Calculated properties

According to r²SCAN + Kubo-Greenwood on PBEsol geometries, ruthenium atoms randomly occupying nickel lattice sites in NiSi (nickel monosilicide) in Pnma (concentration 24% on the nickel sublattice, 12.0 per 100 sites overall, frozen ions, orientationally averaged) (remark: a cell changed shape, which a film might not allow) has a residual resistivity ρ_0 of 182 micro-ohm cm and a ratio of residual resistivity ρ_0 to defect content of 15 μΩ cm per % of sites.
According to LDA + Kubo-Greenwood on PBEsol geometries, randomly placed Ti atoms on Mo sites in Mo in Im-3m (25.0 per 100 lattice sites, atoms at rest, averaged over directions) has a residual resistivity ρ_0 of 20.1 micro-ohm cm and a ratio of residual resistivity ρ_0 to defect content of 0.80 μΩ cm per % of sites.
At the LDA + Kubo-Greenwood on PBEsol geometries level, randomly placed Ag atoms on Al sites in Al in Fm-3m (12.0 per 100 lattice sites, atoms at rest, averaged over directions) shows a residual resistivity ρ_0 of 9.6 micro-ohm cm and a ratio of residual resistivity ρ_0 to defect content of 0.80 μΩ cm per % of sites.
According to PBEsol + Kubo-Greenwood, a random distribution of interstitial boron in Al3Sc (scandium trialuminide) in Pm-3m (c = 2.9/100 per lattice site, no phonons, direction-averaged) (remark: not checked against measurements) has a residual resistivity ρ_0 of 25.8 micro-ohm cm and a ratio of residual resistivity ρ_0 to defect content of 8.9 μΩ cm per % of sites.
According to PBEsol + Kubo-Greenwood, Mo45Si30C25 in the amorphous state (melt-quench model, fixed atomic positions) (remark: the same calculation in r2SCAN missed its lab check on glasses; some light atoms bonded to each other; a learned potential made the glass) has a residual resistivity ρ_0 of 207 micro-ohm cm.
At the LDA + Kubo-Greenwood on PBEsol geometries level, rhenium atoms randomly occupying rhodium lattice sites in Rh (rhodium) in Fm-3m (c = 12.0/100 per lattice site, no phonons, direction-averaged) shows a residual resistivity ρ_0 of 19.3 micro-ohm cm and a ratio of residual resistivity ρ_0 to defect content of 1.6 μΩ cm per % of sites.
According to r²SCAN + Kubo-Greenwood on PBEsol geometries, germanium atoms randomly occupying tantalum lattice sites in Ta (tantalum) in Im-3m (c = 12.0/100 per lattice site, no phonons, direction-averaged) has a residual resistivity ρ_0 of 70.4 micro-ohm cm and a ratio of residual resistivity ρ_0 to defect content of 5.9 μΩ cm per % of sites.
According to LDA + Kubo-Greenwood on PBEsol geometries, hafnium atoms randomly occupying aluminum lattice sites in NiAl (nickel monoaluminide) in Pm-3m (concentration 24% on the aluminum sublattice, 11.8 per 100 sites overall, frozen ions, orientationally averaged) (remark: not fully relaxed) has a residual resistivity ρ_0 of 75.9 micro-ohm cm and a ratio of residual resistivity ρ_0 to defect content of 6.4 μΩ cm per % of sites.
According to LDA + Kubo-Greenwood on PBEsol geometries, titanium atoms randomly occupying aluminum lattice sites in Al2Ti in Cmmm (defects on 6.2 out of 100 sites in the crystal or 9% of aluminum positions, ferromagnetic start, no atomic motion, orientational average, majority and minority spins conducting in parallel) (remark: spin mixing could raise it; relaxed without spin) has a residual resistivity ρ_0 of 133 micro-ohm cm and a ratio of residual resistivity ρ_0 to defect content of 21 μΩ cm per % of sites.
According to r²SCAN + Kubo-Greenwood on PBEsol geometries, antisite mixing between the sublattices of ZrSi2 (zirconium disilicide) in Cmcm (direction-averaged, atomic motion neglected, long-range order 0.76, ordered limit 1, random limit 0) (remark: not checked against measurements; the lattice partly rebuilt itself on relaxing) has a residual resistivity ρ_0 of 202 micro-ohm cm.
At the LDA + Kubo-Greenwood on PBEsol geometries level, a random distribution of interstitial oxygen in Ni2Al3 in P-3m1 (12.0 per 100 lattice sites, begun near sites of Ni, with those atoms pushed between the sites instead, atoms at rest, averaged over directions) (remark: not checked against measurements; not fully relaxed) shows a residual resistivity ρ_0 of 148 micro-ohm cm and a ratio of residual resistivity ρ_0 to defect content of 12 μΩ cm per % of sites.
According to LDA + Kubo-Greenwood on PBEsol geometries, molybdenum atoms randomly occupying aluminum lattice sites in CuAl2 (copper dialuminide) in I4/mcm (concentration 18% on the aluminum sublattice, 11.9 per 100 sites overall, frozen ions, orientationally averaged) (remark: a cell changed shape, which a film might not allow) has a residual resistivity ρ_0 of 130 micro-ohm cm and a ratio of residual resistivity ρ_0 to defect content of 11 μΩ cm per % of sites.
According to LDA + Kubo-Greenwood on PBEsol geometries, Ru45Mo30N25 in the amorphous state (melt-quench model, fixed atomic positions) (remark: the same calculation in r2SCAN missed its lab check on glasses; a learned potential made the glass) has a residual resistivity ρ_0 of 140 micro-ohm cm.
At the r²SCAN + Kubo-Greenwood on PBEsol geometries level, scandium atoms randomly occupying aluminum lattice sites in ScAl in Pm-3m (defects on 6.1 out of 100 sites in the crystal or 12% of aluminum positions, ferromagnetic start, no atomic motion, orientational average, majority and minority spins conducting in parallel) (remark: spin mixing could raise it; this functional tends to overestimate metals' moments; relaxed without spin) shows a residual resistivity ρ_0 of 128 micro-ohm cm and a ratio of residual resistivity ρ_0 to defect content of 21 μΩ cm per % of sites.